Calculated properties

Compound & Symmetry & Case & Functional & Remark & Result \\
\hline
CSi & No. 186 & tin occupying the silicon site at a single Shockley fault with (4,2) stacking on the (0001) plane, 6H stacking, Zhdanov indices ordered towards the Si face, total charge 0 e & r²SCAN & not checked against measurements & E$_{seg}$ at the site nearest the fault plane, negative for binding 0.046 eV; E$_{seg}$ at the most stable site near the fault, negative for binding 0.000 eV \\
Ru & P63/mmc & V on Ru's site at the top of the slip by 1/3[-12-10] on (10-10) & RPBE on r²SCAN geometries & not checked against measurements; the reference site may not be converged & E$_{seg}$ at the site nearest the fault plane, negative for binding -0.128 eV; E$_{seg}$ at the most stable site near the fault, negative for binding -0.235 eV \\
Si & No. 227 & Ga_Si at the (111) CTB, charge state 0, with its electron or hole retained, as under heavy doping & HSE06 on r²SCAN geometries (VASP) & not checked against measurements; the cell has little or no gap & E$_{seg}$ at the site nearest the fault plane, negative for binding -0.069 eV \\
AlRu & No. 221 & Co_Ru at the unstable stacking fault (USF) of the [001](110) slip system & PBEsol on r²SCAN geometries & not checked against measurements; the reference site may not be converged; this method finds another magnetic state; the straight path's top, though a path that relaxes sideways is lower & E$_{seg}$ at the site nearest the fault plane, negative for binding 0.303 eV; E$_{seg}$ at the most stable site near the fault, negative for binding -0.003 eV \\
GaN & No. 186 & interstitial hydrogen atom at an I₂-type stacking fault on (0001), net charge +1 e & PBEsol on r²SCAN geometries & not checked against measurements & minimum segregation energy over sites in the planar fault, for the side of the polar fault on which the defect has the lower energy, negative if bound to the fault 0.015 eV; dopant segregation energy at the most favorable site near the fault, taken from the side of the polar fault with the lower dopant energy, negative values meaning segregation is favored -0.014 eV \\